Relaxed structures from a DFT study of these cases:
- a Ga vacancy with added 2 H near the interface of Al2O3 on GaN(0001)
- a Ga vacancy near the interface of Al2O3 on GaN(0001)

They can include metastable forms and reference structures, such as a clean host or a free molecule. Learned potentials proposed many of the starting structures, and made any amorphous part.

A periodic cell (Al52Ga74H6N75O79, charge +4, net moment 1 μB), relaxed in r2SCAN:
286
Lattice="11.4785 0 0 -0.4415 11.47 0 -0.3313 -0.3754 23.6772" pbc="T T T"
N 7.876 5.498 0.04
N 0.814 10.092 0.044
N 8.759 2.459 0.098
N 2.536 4.015 0.094
N 6.554 0.18 0.239
N 0.352 1.701 0.196
N 10.966 4.794 0.162
N 4.761 6.268 0.172
N 6.98 8.559 0.162
N 3.924 9.367 0.222
N 1.697 7.073 0.273
N 10.06 7.841 0.293
N 9.177 10.906 0.266
Ga 5.176 1.49 0.687
Ga 2.17 2.204 0.716
Ga 7.372 3.74 0.674
Ga 8.315 0.74 0.846
Ga 10.485 3.012 0.785
Ga 4.325 4.478 0.76
Ga 1.24 5.259 0.824
Ga 9.584 6.021 0.819
Ga 6.567 6.757 0.778
Ga 3.495 7.577 0.839
Ga 0.354 8.369 0.847
Ga 5.689 9.84 0.841
Ga 2.561 10.635 0.76
Ga 10.984 11.351 0.793
Ga 8.703 9.101 0.883
N 5.191 1.473 2.676
N 2.118 2.232 2.687
N 10.504 2.999 2.736
N 7.4 3.756 2.677
N 4.314 4.519 2.723
N 6.535 6.814 2.739
N 2.548 10.654 2.724
N 10.961 11.409 2.741
N 8.291 0.724 2.777
N 1.235 5.295 2.763
N 9.615 6.05 2.773
N 3.446 7.591 2.778
N 0.359 8.363 2.79
N 8.73 9.124 2.817
N 5.654 9.887 2.778
Ga 3.437 0.969 3.347
Ga 5.645 3.247 3.335
Ga 6.514 0.217 3.369
Ga 0.358 1.73 3.361
Ga 8.727 2.515 3.37
Ga 2.556 4.008 3.364
Ga 10.947 4.779 3.381
Ga 7.84 5.528 3.358
Ga 4.771 6.302 3.366
Ga 1.681 7.075 3.398
Ga 10.063 7.839 3.395
Ga 6.956 8.598 3.398
Ga 3.874 9.39 3.378
Ga 0.801 10.153 3.398
Ga 9.185 10.927 3.382
N 6.513 0.228 5.332
N 3.417 0.986 5.32
N 0.343 1.744 5.335
N 8.729 2.52 5.34
N 5.636 3.274 5.306
N 2.537 4.036 5.332
N 10.942 4.795 5.346
N 7.841 5.565 5.324
N 4.763 6.339 5.333
N 3.858 9.409 5.345
N 9.179 10.948 5.342
N 1.668 7.09 5.359
N 10.061 7.864 5.382
N 6.95 8.636 5.353
N 0.781 10.17 5.358
Ga 5.18 1.499 5.939
Ga 7.394 3.788 5.947
Ga 4.309 4.55 5.927
Ga 9.604 6.053 5.932
Ga 8.715 9.172 5.918
Ga 11.379 -0.027 5.981
Ga 8.277 0.735 5.958
Ga 2.102 2.259 5.969
Ga 10.498 3.015 5.968
Ga 1.219 5.308 5.98
Ga 6.531 6.846 5.955
Ga 3.438 7.617 5.95
Ga 0.37 8.387 5.953
Ga 5.624 9.921 5.959
Ga 2.54 10.686 5.976
N 8.271 0.731 7.941
N 5.155 1.514 7.899
N 2.084 2.282 7.949
N 10.493 3.03 7.947
N 7.394 3.812 7.915
N 4.296 4.583 7.886
N 9.604 6.081 7.928
N 6.55 6.887 7.93
N 3.422 7.639 7.918
N 8.725 9.201 7.896
N 5.612 9.942 7.936
N -0.105 -0.022 7.974
N 1.195 5.335 7.971
N 0.367 8.412 7.962
N 2.51 10.698 7.964
Ga 10.035 7.893 8.283
Ga 6.48 0.272 8.546
Ga 8.712 2.524 8.516
Ga 5.609 3.297 8.487
Ga 2.551 4.067 8.548
Ga 4.766 6.365 8.481
Ga 6.97 8.695 8.511
Ga 3.843 9.425 8.536
Ga 3.406 1.014 8.57
Ga 0.332 1.759 8.589
Ga 10.904 4.812 8.587
Ga 7.842 5.587 8.557
Ga 1.677 7.114 8.555
Ga 0.763 10.194 8.603
Ga 9.171 10.958 8.58
N 10.283 8.205 10.286
N 5.583 3.314 10.426
N 4.8 6.398 10.418
N 6.429 0.325 10.518
N 3.364 1.03 10.547
N 8.694 2.534 10.47
N 2.568 4.098 10.529
N 7.825 5.586 10.549
N 6.996 8.767 10.488
N 3.801 9.457 10.516
N 0.326 1.753 10.589
N 10.878 4.765 10.593
N 1.76 7.067 10.558
O 0.793 10.372 10.636
N 9.213 11.009 10.593
H 1.113 7.772 10.906
Ga 7.32 3.766 11.04
Ga 10.433 2.959 11.122
Ga 4.358 4.634 11.056
Ga 1.197 5.303 11.126
Ga 6.526 6.927 11.055
Ga 3.529 7.651 11.112
Ga 5.574 10.011 11.071
Ga 8.192 0.81 11.162
Ga 5.09 1.609 11.182
Ga 2.091 2.336 11.164
N 10.397 7.511 11.223
Ga 2.555 10.747 11.2
Ga -0.119 0.048 11.34
Ga 8.537 9.45 11.35
Ga 9.479 5.742 11.489
H 8.236 0.598 12.687
O 6.624 7.42 12.814
O 7.233 3.341 12.855
O 4.776 4.779 12.904
O 0.985 5.128 12.946
O 3.922 7.568 12.913
O 5.398 10.031 12.925
O 4.653 1.964 12.98
O 1.735 2.53 12.989
O 9.18 8.889 12.989
O 10.287 2.953 13.066
O 2.539 10.838 13.172
O 8.955 6.024 13.264
O -0.038 0.023 13.451
H 1.197 8.329 13.643
Al 8.143 7.6 13.708
Al 5.545 3.308 13.761
Al 0.378 3.618 13.771
O 0.376 7.833 13.776
Al 8.609 2.848 13.884
Al 4.106 6.083 13.889
Al 5.362 8.365 13.85
Al 4.201 10.815 13.978
Al 1.146 11.211 14.262
Al 2.802 2.51 14.416
Al 0.861 6.192 14.398
Al 10.486 8.958 14.47
O 8.559 1.225 14.7
O 11.012 5.019 14.841
O 2.598 6.106 14.771
Al 10.152 0.409 14.871
O 7.014 8.536 14.874
O 4.112 3.576 15.027
Al 9.244 5.606 15.047
O 5.165 6.835 15.04
O 4.307 9.394 15.026
O 5.197 0.566 15.127
O 6.601 2.878 15.202
O 8.882 3.882 15.228
O 9.598 7.527 15.194
O 2.271 0.983 15.331
O 1.347 3.274 15.298
O 0.603 9.858 15.289
O 9.399 10.193 15.264
Al 6.909 1.094 15.552
O 7.522 5.828 15.797
Al 7.92 9.575 15.999
O 10.851 1.342 16.216
Al 6.512 7.241 16.19
Al 7.423 4.053 16.371
O 0.792 6.373 16.417
O 6.976 10.946 16.4
Al 2.526 6.487 16.499
Al 1.045 1.993 16.598
Al -0.156 4.929 16.621
Al 4.088 9.142 16.732
Al 4.63 0.871 16.806
Al 4.334 3.938 16.76
O 2.544 8.237 16.774
Al 0.998 9.206 16.928
O 9.767 5.732 17.041
O 7.952 8.223 17.139
Al 9.587 7.519 17.199
O 6.26 1.44 17.273
O 3.798 2.343 17.348
O 5.925 4.408 17.421
O 3.234 5.193 17.433
O 5.303 7.977 17.364
O 10.822 8.809 17.402
O 0.024 3.413 17.468
O 4.01 10.735 17.53
Al 9.897 2.282 17.664
O 8.624 3.565 17.726
Al 7.275 0.26 18.003
O 8.852 0.91 18.217
O 1.587 1.375 18.195
O 1.604 9.855 18.483
Al 9.085 5.038 18.698
O 9.761 7.288 19.041
Al 3.319 2.312 19.108
Al 5.09 7.642 19.107
Al 10.309 9.234 19.148
O 6.001 10.798 19.248
Al 1.578 -0.052 19.264
O 2.124 3.678 19.343
Al 5.893 4.602 19.267
O 1.664 6.638 19.33
O 8.715 10.067 19.327
O -0.577 10.954 19.278
O 10.602 2.108 19.357
Al 0.319 3.405 19.433
O 10.772 4.928 19.381
Al 2.925 5.31 19.393
O 4.651 5.979 19.424
O 3.775 8.801 19.402
Al 4.176 10.632 19.458
Al 9.912 0.442 19.589
O 3.472 0.57 19.634
O 4.81 3.244 19.708
O 7.58 5.107 19.667
Al 1.976 8.433 19.67
Al -0.189 6.646 19.837
O 6.529 8.059 19.938
Al 7.163 9.639 19.88
O 0.178 8.485 20.109
O 1.62 -0.307 21.147
O 9.298 0.618 21.303
O 6.761 2.097 21.309
O 0.521 3.577 21.322
O 3.028 5.144 21.302
O 4.029 10.594 21.362
O 3.375 2.279 21.519
O 5.825 4.776 21.497
O 2.088 8.617 21.484
Al 5.263 2.927 21.587
O 9.001 3.846 21.569
O 10.791 6.281 21.552
O 7.273 9.733 21.638
Al 3.192 0.44 21.713
Al 7.631 5.114 21.674
O 8.04 6.897 21.716
O 4.851 7.631 21.736
O 10.049 9.252 21.722
Al 0.507 9.564 21.784
Al 8.37 2.123 21.889
Al 2.228 3.642 21.896
Al 6.655 8.052 21.911
Al 10.625 4.501 21.98
Al 4.482 5.889 21.991
Al 9.644 7.514 22.143
Al 3.695 8.982 22.061
Al 8.79 10.483 22.122
H 6.252 -0.23 22.895
H 0.006 1.316 22.851
H 1.37 6.727 22.929
N 5.27 2.869 23.638
N 3.11 0.519 23.665

A periodic cell (Al52Ga74H6N75O79, charge +5), relaxed in r2SCAN:
286
Lattice="11.4785 0 0 -0.4415 11.47 0 -0.3313 -0.3754 23.6772" pbc="T T T"
N 8.762 2.462 0.103
N 2.541 4.017 0.098
N 7.879 5.5 0.051
N 0.816 10.091 0.056
N 6.556 0.183 0.242
N 0.354 1.703 0.198
N 10.967 4.796 0.174
N 4.764 6.269 0.179
N 6.984 8.562 0.171
N 3.926 9.368 0.226
N 1.698 7.076 0.284
N 10.062 7.843 0.307
N 9.178 10.906 0.277
Ga 5.179 1.492 0.686
Ga 2.172 2.206 0.715
Ga 7.374 3.741 0.674
Ga 8.315 0.743 0.846
Ga 10.487 3.011 0.786
Ga 4.329 4.478 0.762
Ga 1.245 5.259 0.825
Ga 9.586 6.023 0.828
Ga 6.569 6.758 0.779
Ga 3.499 7.579 0.84
Ga 5.691 9.843 0.84
Ga 2.565 10.637 0.759
Ga 10.987 11.355 0.793
Ga 0.355 8.37 0.858
Ga 8.705 9.102 0.892
N 5.195 1.473 2.679
N 2.12 2.232 2.69
N 10.506 2.998 2.74
N 7.403 3.755 2.681
N 4.318 4.518 2.727
N 6.537 6.813 2.742
N 2.552 10.655 2.725
N 10.964 11.411 2.744
N 8.293 0.726 2.78
N 1.24 5.292 2.766
N 9.619 6.052 2.793
N 3.451 7.591 2.781
N 0.361 8.362 2.81
N 8.735 9.123 2.836
N 5.656 9.888 2.78
Ga 3.441 0.971 3.344
Ga 5.647 3.246 3.334
Ga 6.516 0.218 3.367
Ga 0.363 1.732 3.361
Ga 8.73 2.515 3.37
Ga 2.561 4.005 3.363
Ga 10.956 4.773 3.376
Ga 7.836 5.524 3.353
Ga 4.774 6.3 3.364
Ga 1.692 7.069 3.392
Ga 10.066 7.839 3.404
Ga 6.952 8.596 3.391
Ga 3.877 9.391 3.374
Ga 0.807 10.161 3.39
Ga 9.189 10.934 3.376
N 6.516 0.226 5.336
N 3.421 0.988 5.319
N 0.347 1.742 5.34
N 8.734 2.521 5.347
N 5.638 3.272 5.309
N 2.54 4.033 5.335
N 10.952 4.784 5.346
N 7.835 5.558 5.324
N 4.77 6.335 5.335
N 3.858 9.407 5.346
N 9.183 10.957 5.341
N 1.683 7.08 5.358
N 10.066 7.864 5.447
N 6.942 8.632 5.351
N 0.789 10.181 5.355
Ga 5.181 1.497 5.935
Ga 7.392 3.78 5.948
Ga 4.311 4.548 5.924
Ga 9.599 6.013 5.902
Ga 3.452 7.613 5.947
Ga 0.417 8.397 5.917
Ga 8.688 9.198 5.89
Ga 11.382 -0.025 5.98
Ga 8.278 0.739 5.958
Ga 2.106 2.257 5.969
Ga 10.504 3.007 5.971
Ga 1.227 5.301 5.979
Ga 6.532 6.843 5.956
Ga 5.62 9.921 5.957
Ga 2.55 10.691 5.971
N 8.278 0.724 7.943
N 5.156 1.509 7.897
N 7.398 3.808 7.923
N 4.296 4.58 7.885
N 9.604 6.071 7.926
N 6.556 6.884 7.936
N 3.433 7.634 7.918
N 8.719 9.201 7.897
N 5.614 9.934 7.935
N -0.105 -0.024 7.978
N 2.085 2.278 7.953
N 10.498 3.029 7.96
N 1.196 5.331 7.978
Ga 10.053 7.891 7.987
N 0.389 8.414 7.959
N 2.516 10.697 7.961
Ga 6.482 0.266 8.533
Ga 8.715 2.516 8.515
Ga 5.606 3.292 8.477
Ga 2.554 4.061 8.548
Ga 4.773 6.357 8.484
Ga 1.695 7.105 8.548
Ga 6.966 8.689 8.519
Ga 3.844 9.421 8.534
Ga 3.408 1.012 8.573
Ga 0.337 1.756 8.595
Ga 10.908 4.811 8.585
Ga 7.842 5.584 8.556
Ga 0.773 10.205 8.591
Ga 9.175 10.952 8.589
N 10.344 8.266 10.284
N 5.568 3.3 10.415
N 4.812 6.383 10.422
N 6.432 0.315 10.498
N 8.698 2.524 10.478
N 2.565 4.094 10.532
N 6.974 8.764 10.499
N 3.783 9.45 10.515
N 3.353 1.015 10.551
N 0.331 1.741 10.603
N 10.867 4.784 10.61
N 7.819 5.575 10.559
N 1.78 7.063 10.555
O 0.771 10.339 10.641
N 9.22 10.984 10.602
H 1.203 7.825 10.898
Ga 7.294 3.732 11.03
Ga 10.442 2.936 11.134
Ga 4.357 4.625 11.064
Ga 1.21 5.301 11.134
Ga 6.524 6.925 11.081
Ga 3.552 7.643 11.121
N 10.527 7.552 11.103
Ga 5.545 10.015 11.065
Ga 8.183 0.801 11.16
Ga 5.093 1.586 11.165
Ga 2.098 2.331 11.183
Ga 2.541 10.734 11.219
Ga -0.121 0.038 11.371
Ga 8.427 9.517 11.432
Ga 9.409 5.559 11.558
H 8.219 0.512 12.679
O 6.665 7.414 12.835
O 7.248 3.362 12.851
O 4.775 4.754 12.913
O 0.963 5.181 12.949
H -0.145 7.503 12.872
O 3.978 7.557 12.905
O 5.415 10.038 12.92
O 4.734 1.9 12.963
O 1.745 2.579 13.002
O 9.214 8.86 12.96
O 10.281 2.996 13.068
O 2.554 10.858 13.174
O 9.025 6.048 13.275
O -0.03 0.006 13.459
Al 8.167 7.609 13.748
O 0.254 7.796 13.698
Al 5.544 3.277 13.763
Al 0.376 3.659 13.792
Al 8.595 2.866 13.912
Al 4.133 6.084 13.89
Al 5.378 8.376 13.862
Al 4.221 10.842 13.973
Al 1.155 11.149 14.274
Al 0.895 6.238 14.423
Al 2.757 2.5 14.466
Al 10.503 8.973 14.525
O 8.562 1.226 14.68
O 2.627 6.097 14.773
Al 10.152 0.421 14.885
O 11.042 5.039 14.865
O 7.021 8.555 14.884
O 4.116 3.522 15.032
O 5.18 6.84 15.048
O 4.328 9.414 15.024
O 5.201 0.577 15.147
Al 9.276 5.62 15.098
O 6.635 2.884 15.19
O 8.901 3.899 15.244
O 9.561 7.551 15.217
O 2.227 0.959 15.337
O 1.335 3.277 15.324
O 0.592 9.791 15.296
O 9.39 10.203 15.265
Al 6.916 1.099 15.563
O 7.538 5.844 15.805
Al 7.918 9.589 16.022
O 10.832 1.355 16.233
Al 6.517 7.252 16.206
Al 7.43 4.067 16.383
O 0.817 6.423 16.397
O 6.985 10.967 16.418
Al 2.565 6.501 16.499
Al 1.025 1.988 16.623
Al -0.116 4.954 16.644
Al 4.103 9.159 16.73
Al 4.641 0.877 16.828
Al 4.331 3.927 16.766
O 2.569 8.247 16.784
O 9.796 5.751 17.042
Al 1.002 9.174 16.95
Al 9.569 7.53 17.232
O 7.939 8.237 17.162
O 6.267 1.462 17.28
O 3.791 2.338 17.363
O 5.924 4.412 17.415
O 3.231 5.187 17.431
O 5.303 7.985 17.371
O 10.812 8.807 17.424
O 0.03 3.428 17.484
O 4.019 10.741 17.544
Al 9.891 2.307 17.687
O 8.627 3.597 17.74
Al 7.275 0.281 18.024
O 8.849 0.932 18.238
O 1.577 1.376 18.212
O 1.601 9.849 18.493
Al 9.094 5.071 18.72
Al 3.323 2.315 19.129
O 9.745 7.267 19.06
Al 5.091 7.648 19.116
Al 10.309 9.248 19.17
Al 1.581 -0.053 19.275
Al 5.897 4.607 19.268
O 1.666 6.641 19.332
O 8.715 10.075 19.331
O 6.003 10.81 19.261
O -0.576 10.961 19.294
O 10.603 2.121 19.372
Al 0.325 3.41 19.448
O 2.129 3.682 19.355
O 10.783 4.936 19.391
Al 2.928 5.314 19.402
O 4.652 5.982 19.422
O 3.776 8.805 19.422
Al 4.18 10.634 19.472
Al 9.916 0.454 19.601
O 3.47 0.568 19.642
O 4.818 3.248 19.711
O 7.578 5.119 19.675
Al 1.978 8.433 19.682
Al -0.185 6.648 19.854
O 6.53 8.066 19.945
Al 7.164 9.647 19.888
O 0.174 8.481 20.116
O 1.622 -0.31 21.157
O 9.303 0.622 21.314
O 6.766 2.099 21.312
O 0.524 3.582 21.334
O 3.031 5.15 21.308
O 4.031 10.598 21.373
O 3.378 2.282 21.516
O 5.827 4.779 21.507
O 2.085 8.615 21.495
Al 5.269 2.931 21.589
O 9.002 3.852 21.576
O 10.795 6.284 21.567
O 7.276 9.737 21.647
Al 3.194 0.442 21.718
Al 7.632 5.119 21.678
O 8.042 6.901 21.728
O 4.855 7.632 21.744
O 10.051 9.255 21.73
Al 0.509 9.566 21.796
Al 8.373 2.128 21.893
Al 2.232 3.647 21.898
Al 6.658 8.056 21.916
Al 10.626 4.504 21.991
Al 4.486 5.892 21.998
Al 3.697 8.983 22.063
Al 8.792 10.486 22.131
Al 9.645 7.517 22.155
H 6.254 -0.228 22.897
H 0.008 1.319 22.854
H 1.368 6.733 22.94
N 5.273 2.871 23.642
N 3.112 0.523 23.669

A periodic cell (Al52Ga74H6N75O79, charge +5), relaxed in HSE06:
286
Lattice="11.4785 0 0 -0.4415 11.47 0 -0.3313 -0.3754 23.6772" pbc="T T T"
N 8.761 2.459 0.105
N 2.539 4.015 0.09
N 7.879 5.5 0.052
N 0.814 10.091 0.054
N 6.554 0.182 0.243
N 0.353 1.702 0.2
N 10.967 4.795 0.17
N 4.762 6.27 0.174
N 6.982 8.561 0.17
N 3.924 9.367 0.219
N 1.697 7.076 0.284
N 10.062 7.841 0.304
N 9.177 10.903 0.275
Ga 5.178 1.49 0.682
Ga 2.171 2.205 0.711
Ga 7.373 3.74 0.67
Ga 8.315 0.739 0.845
Ga 10.487 3.011 0.784
Ga 4.326 4.48 0.756
Ga 1.245 5.258 0.819
Ga 9.586 6.022 0.824
Ga 6.567 6.758 0.775
Ga 3.498 7.579 0.836
Ga 5.688 9.842 0.837
Ga 2.564 10.637 0.752
Ga 10.985 11.354 0.792
Ga 0.353 8.369 0.856
Ga 8.705 9.1 0.888
N 5.194 1.474 2.675
N 2.12 2.233 2.686
N 10.506 2.998 2.737
N 7.402 3.755 2.677
N 4.317 4.519 2.722
N 6.536 6.814 2.739
N 2.552 10.655 2.72
N 10.963 11.411 2.742
N 8.293 0.725 2.779
N 1.24 5.291 2.761
N 9.619 6.052 2.791
N 3.452 7.591 2.777
N 0.359 8.362 2.809
N 8.735 9.121 2.834
N 5.655 9.887 2.777
Ga 3.44 0.971 3.338
Ga 5.646 3.247 3.329
Ga 7.836 5.525 3.348
Ga 6.516 0.218 3.363
Ga 0.362 1.732 3.357
Ga 8.729 2.515 3.366
Ga 2.561 4.005 3.359
Ga 10.956 4.773 3.372
Ga 4.774 6.3 3.36
Ga 1.692 7.068 3.386
Ga 10.066 7.839 3.402
Ga 6.952 8.596 3.388
Ga 3.876 9.391 3.37
Ga 0.807 10.161 3.386
Ga 9.189 10.932 3.374
N 6.517 0.227 5.331
N 3.422 0.989 5.314
N 0.348 1.743 5.336
N 8.734 2.523 5.342
N 5.638 3.273 5.304
N 2.541 4.034 5.33
N 10.954 4.784 5.341
N 7.836 5.559 5.319
N 4.771 6.335 5.331
N 6.945 8.633 5.349
N 3.858 9.408 5.341
N 9.184 10.956 5.339
N 1.685 7.079 5.352
N 0.791 10.182 5.351
N 10.068 7.864 5.453
Ga 5.182 1.499 5.929
Ga 7.392 3.783 5.942
Ga 4.311 4.549 5.92
Ga 9.599 6.009 5.899
Ga 3.453 7.613 5.942
Ga 0.425 8.398 5.911
Ga 8.689 9.199 5.891
Ga 11.383 -0.024 5.975
Ga 8.279 0.74 5.951
Ga 2.107 2.258 5.963
Ga 10.504 3.008 5.966
Ga 1.227 5.301 5.974
Ga 6.533 6.843 5.952
Ga 5.62 9.921 5.95
Ga 2.552 10.694 5.965
N 8.28 0.725 7.936
N 5.157 1.513 7.891
N 2.086 2.28 7.947
N 7.398 3.813 7.915
N 4.295 4.582 7.882
N 9.607 6.071 7.92
N 6.558 6.886 7.933
N 3.433 7.635 7.914
N 0.394 8.414 7.949
N 8.728 9.197 7.906
N 5.616 9.934 7.928
N -0.104 -0.022 7.973
N 10.498 3.031 7.955
N 1.196 5.331 7.972
Ga 10.063 7.887 7.962
N 2.518 10.701 7.955
Ga 6.483 0.266 8.521
Ga 8.713 2.52 8.506
Ga 5.608 3.296 8.47
Ga 2.553 4.061 8.545
Ga 4.774 6.358 8.478
Ga 1.695 7.104 8.542
Ga 6.968 8.691 8.515
Ga 3.844 9.424 8.525
Ga 3.409 1.016 8.566
Ga 0.339 1.76 8.588
Ga 10.908 4.814 8.583
Ga 7.846 5.588 8.552
Ga 0.774 10.206 8.578
Ga 9.177 10.954 8.584
N 5.572 3.309 10.408
N 4.814 6.384 10.418
N 10.489 8.344 10.381
N 6.432 0.314 10.482
N 3.358 1.026 10.546
N 8.693 2.533 10.467
N 2.563 4.093 10.531
N 1.782 7.052 10.548
N 6.971 8.774 10.495
N 3.778 9.454 10.507
N 0.33 1.753 10.597
N 10.863 4.789 10.609
N 7.826 5.585 10.554
O 0.778 10.366 10.633
N 9.214 10.992 10.595
H 1.189 7.789 10.906
Ga 7.296 3.745 11.026
Ga 8.181 0.811 11.139
Ga 5.104 1.59 11.149
Ga 10.435 2.948 11.117
Ga 4.355 4.625 11.058
Ga 1.204 5.298 11.134
Ga 6.526 6.932 11.067
Ga 3.55 7.642 11.1
N 10.448 7.559 11.138
Ga 5.538 10.018 11.056
Ga 2.096 2.335 11.184
Ga 2.543 10.749 11.206
Ga -0.127 0.052 11.35
Ga 8.416 9.533 11.433
Ga 9.421 5.594 11.555
H 8.21 0.509 12.664
O 7.238 3.363 12.844
O 6.639 7.43 12.82
O 4.775 1.864 12.949
O 4.75 4.741 12.916
O 0.97 5.139 12.948
O 3.941 7.56 12.898
O 5.387 10.04 12.911
O 1.738 2.556 13.015
O 9.19 8.867 12.96
O 10.263 2.985 13.054
O 2.526 10.855 13.178
O 8.972 6.038 13.269
O -0.048 0.029 13.447
Al 8.146 7.608 13.729
O 0.361 7.831 13.749
H 1.179 8.339 13.672
Al 5.533 3.258 13.753
Al 0.347 3.639 13.773
Al 8.578 2.86 13.901
Al 4.12 6.085 13.881
Al 5.356 8.38 13.85
Al 4.207 10.854 13.968
Al 1.13 11.212 14.268
Al 0.866 6.196 14.408
Al 2.713 2.534 14.5
Al 10.49 8.96 14.495
O 8.547 1.221 14.667
O 10.998 5.034 14.831
O 2.609 6.106 14.759
Al 10.135 0.416 14.877
O 7.013 8.553 14.873
O 4.098 3.512 15.038
O 5.169 6.85 15.029
O 4.305 9.416 15.013
Al 9.242 5.615 15.077
O 5.191 0.569 15.156
O 6.619 2.877 15.186
O 8.879 3.893 15.234
O 9.58 7.536 15.185
O 9.39 10.195 15.247
O 1.281 3.295 15.331
O 0.592 9.84 15.281
O 2.198 0.994 15.351
Al 6.908 1.094 15.558
O 7.519 5.84 15.798
Al 7.92 9.581 16.005
O 10.809 1.345 16.23
Al 6.509 7.254 16.188
Al 7.42 4.06 16.377
O 0.804 6.357 16.39
O 6.997 10.963 16.407
Al 2.538 6.482 16.492
Al 0.994 1.98 16.632
Al -0.149 4.912 16.609
Al 4.086 9.146 16.719
Al 4.644 0.869 16.838
Al 4.332 3.916 16.774
O 2.542 8.236 16.758
Al 0.996 9.195 16.933
O 9.778 5.737 17.031
O 7.949 8.225 17.133
Al 9.579 7.518 17.213
O 6.272 1.446 17.276
O 3.797 2.329 17.378
O 5.923 4.399 17.418
O 3.236 5.184 17.424
O 5.297 7.981 17.359
O 10.816 8.805 17.398
O 0.002 3.411 17.487
O 4.014 10.728 17.537
Al 9.878 2.292 17.698
O 8.62 3.582 17.73
Al 7.277 0.263 18.016
O 8.843 0.92 18.25
O 1.56 1.372 18.21
O 1.596 9.847 18.482
Al 9.089 5.049 18.707
O 9.758 7.278 19.038
Al 3.328 2.316 19.147
Al 5.086 7.647 19.107
Al 10.309 9.236 19.153
Al 1.575 -0.058 19.27
Al 5.897 4.608 19.271
O 1.663 6.637 19.329
O 8.715 10.063 19.335
O 5.999 10.797 19.251
O -0.581 10.951 19.288
O 10.596 2.111 19.377
Al 0.316 3.405 19.447
O 2.125 3.679 19.352
O 10.77 4.93 19.388
Al 2.926 5.311 19.398
O 4.652 5.981 19.415
O 3.767 8.797 19.408
Al 4.171 10.624 19.462
Al 9.913 0.441 19.607
O 3.464 0.561 19.631
O 4.82 3.252 19.719
O 7.582 5.11 19.67
Al 1.97 8.43 19.675
Al -0.191 6.643 19.843
O 6.519 8.068 19.943
Al 7.162 9.644 19.89
O 0.171 8.478 20.11
O 1.619 -0.315 21.149
O 9.296 0.615 21.316
O 6.766 2.109 21.32
O 0.522 3.587 21.328
O 3.037 5.144 21.301
O 4.022 10.592 21.36
O 3.371 2.275 21.499
O 5.83 4.784 21.503
O 2.08 8.614 21.486
Al 5.272 2.937 21.593
O 9.001 3.85 21.581
O 10.785 6.283 21.557
O 7.277 9.73 21.645
Al 3.188 0.435 21.711
Al 7.633 5.116 21.681
O 8.038 6.899 21.724
O 4.851 7.631 21.742
O 10.053 9.25 21.733
Al 0.506 9.563 21.79
Al 8.372 2.126 21.898
Al 2.231 3.645 21.89
Al 6.654 8.052 21.916
Al 10.623 4.505 21.986
Al 4.486 5.89 21.994
Al 3.69 8.98 22.056
Al 8.792 10.478 22.129
Al 9.642 7.515 22.152
H 6.254 -0.231 22.901
H 0.005 1.318 22.858
H 1.365 6.735 22.943
N 5.27 2.872 23.64
N 3.111 0.523 23.663
